Within r2SCAN meta-GGA, C<sub>2</sub>Nb<sub>2</sub>Ta in R-3m, rhombohedral (ISPIN = 1) is found to have a formation energy per atom of -0.65 eV per atom.
Ba<sub>2</sub>CrFeO<sub>5</sub> in Ima2, orthorhombic was studied in r2SCAN+U, where its computed E<sub>g</sub> equals 1.82 eV.
Within r2SCAN meta-GGA, Ca<sub>3</sub>Fe<sub>4</sub>SbSn<sub>12</sub> in Ama2, orthorhombic (remark: the magnetic order is undecided) is found to have a maximum on-site magnetic moment of 2.55 Bohr magnetons, a net magnetization of 0.05 T, a magnitude of the spin polarization at the Fermi level of 9 % and a FM stabilisation energy against the most favourable competing order of -22.8 meV per magnetic atom.
Within r2SCAN meta-GGA, AgF<sub>7</sub>Sr<sub>2</sub> in P2<sub>1</sub>/c, monoclinic is found to have a maximum on-site magnetic moment of 0.94 Bohr magnetons, a net magnetization of 0.00 T and a FM stabilisation energy against the most favourable competing order of -1 meV per magnetic atom.
Ba<sub>3</sub>O<sub>15</sub>Ta<sub>4</sub>Tc in P4/mbm, tetragonal was studied in r2SCAN meta-GGA, where its volume equals 13.7 A^3/atom.
Within r2SCAN+U, InO<sub>5</sub>RuTi<sub>2</sub> in Cmcm, orthorhombic is found to have a formation energy per atom of -2.24 eV per atom.
CoTiO3 in R3c was studied in r2SCAN+U, where its calculated density equals 4.99 g/cc and its ΔE vs. competing phases equals 19 meV/atom. Experiment gives CoTiO3 (ilmenite type, R-3) a density of 4.986 g/cm³ (298 K, X-ray diffraction).
Within r2SCAN meta-GGA, Cu<sub>2</sub>NiW in Pmm2, orthorhombic is found to have a volume of 12.4 A^3/atom.
Within r2SCAN meta-GGA, NaTaWN4 in No. 2 is found to have a computed direct band gap of 2.06 eV.
Within r2SCAN meta-GGA, Ag<sub>2</sub>Cu<sub>2</sub>Fe<sub>5</sub>NaSe<sub>10</sub> in I-4, tetragonal is found to have a volume of 23.2 A^3/atom.
O<sub>4</sub>Ra<sub>2</sub>Ti in Pnma, orthorhombic was studied in HSE06 hybrid DFT, where its volume equals 18.9 A^3/atom.
Within r2SCAN meta-GGA, AlCaNbO<sub>6</sub>Sr in R3, rhombohedral is found to have a computed E<sub>g</sub> of 3.78 eV.
CrIn<sub>3</sub>Mg<sub>2</sub>S<sub>8</sub> in R-3m, rhombohedral was studied in r2SCAN meta-GGA, where its maximum on-site magnetic moment equals 2.82 Bohr magnetons, its net magnetization equals 0.00 T and its FM stabilisation energy against the most favourable competing order equals -5 meV per magnetic atom.
LuSbO4 in Pnnm (no spin) was studied in r2SCAN meta-GGA, where its calculated density equals 7.42 g/cc and its energy of cohesion equals 5.57 eV per atom.
MgB<sub>2</sub>O<sub>4</sub> (magnesium metaborate) in I422, tetragonal was studied in r2SCAN meta-GGA, where its G equals 61 GPa and its elastic modulus equals 159 GPa.
Within PET-MAD, harmonic, on a structure that the potential relaxed and DFT didn't, Ir<sub>3</sub>Si<sub>4</sub>W in P2<sub>1</sub>/m, monoclinic is found to have a MLIP-predicted lowest ω<sub>opt</sub>(Γ) (< 0 if imaginary) of 72 cm⁻¹, a highest Γ-point phonon frequency without LO-TO splitting (machine-learning potential) of 452 cm⁻¹, a lowest cell-doubling zone-boundary phonon frequency (MLIP, imaginary modes shown as negative) of 26 cm⁻¹, a frequency of the most unstable phonon mode with a machine-learned interatomic potential (negative, or 0 if all modes are stable) of 0 cm⁻¹, a highest phonon wavenumber calculated with a machine-learning force field of 457 cm⁻¹ and an average vibrational frequency calculated with a machine-learned force field of 229 cm⁻¹.
AsBMg<sub>4</sub>Se<sub>4</sub> in Cmc2<sub>1</sub>, orthorhombic (ISPIN = 1) was studied in r2SCAN+rVV10, where its volume equals 19.2 A^3/atom.
S<sub>5</sub>Ta<sub>2</sub> in C2/c, monoclinic was studied in r2SCAN+rVV10, where its volume equals 20.8 A^3/atom.
Within diffusion Monte Carlo on cohesion (with LDA's fixed nodes), sinoite (disilicon dinitride oxide) is found to have an E<sub>coh</sub> (DMC) of 6.23 eV per atom.
YPSe3 in P21/c was studied in r2SCAN+rVV10, where its volume equals 24.8 A^3/atom.
Cl<sub>4</sub>MgSc in P2/m, monoclinic was studied in r2SCAN+rVV10, where its calculated density equals 2.58 g/cc, its ΔE vs. competing phases equals 37 meV/atom and its energy of cohesion equals 4.08 eV per atom.
As<sub>2</sub>C<sub>2</sub>Ca in R3m, rhombohedral was studied in r2SCAN meta-GGA, where its total magnetic moment per atom equals 0.00 μ_B/atom.
Within r2SCAN+rVV10, InNbRuS5 in No. 1 is found to have a computed E<sub>g</sub> of 0.00 eV.
BaLa<sub>2</sub>Ni<sub>2</sub>O<sub>12</sub>PbRu<sub>2</sub> in R-3, rhombohedral was studied in r2SCAN meta-GGA, where its bulk elastic modulus equals 163 GPa.